Computed values

| Compound | Space group | Theory | Volume-normalised absorption cross-section of a small spherical particle in water over 400–700 nm [μm²/μm³] | Volume-normalised absorption cross-section of a small spherical particle in water over 700–1350 nm [μm²/μm³] |
|---|---|---|---|---|
| Sr₂Ir₅Ge₄ | Fmmm | r2SCAN | 21 | 4.6 |